First-principles data

| formula | space group | case | theory | remark | result | measured |
|---|---|---|---|---|---|---|
| chalcopyrite AlCuS₂ | - | (110) facet, 5.6-Å-thick slab | DFT (LDA) | doubtful: it includes the strain energy of another functional's geometry | surface energy 0.70 J m⁻² | - |
| hafnium tungsten oxide (HfWO₄) | Cmmm | substitutional Nb on the W site, sublattice concentration 1/4 | DFT-PBEsol | doubtful | DOS within ~0.4 eV of E_F 0.545 states/eV per atom | - |
| aluminum nitride (AlN) | F4̄3m | (110) facet, 9.3-Å-thick slab | PBE0@PBE | - | calculated band gap 4.57 eV | bulk AlN (zincblende, F-43m): band gap = 5.34 eV |
| scandium aluminum indium nitride (Sc₆AlInN₈) | Cm | - | DFT (r2SCAN) | - | m_h* (harmonic average over directions) 0.446 m_0 | - |
| ordered W₀.₂₅Mo₀.₇₅N | P3̄m1 | - | DFT-PBEsol | - | a-axis length 2.833 Å; lattice parameter c 11.37 Å | - |
| GaS | - | neutral Ga vacancy in a sheet, 36-atom cell, Ga-rich | PBE+D3(BJ) | doubtful: it includes the strain energy of another functional's geometry | ΔE_f 3.53 eV | - |
| Sr4Sc2TaNbO12 | I4/mmm | - | DFT-PBEsol | doubtful | CBM effective mass 0.43 m_0 | - |
| ordered Zr₀.₂₅Ti₀.₇₅O₂ | Pm | substitutional Nb on the Ti site (site 3 of 3), sublattice concentration 1/6 | DFT (r2SCAN) | - | a-axis length 6.158 Å; unit-cell parameter b 3.878 Å; average distance from the dopant site to its 5 nearest neighbors 1.937 Å; relative variation of the volume per atom 3.313 % | - |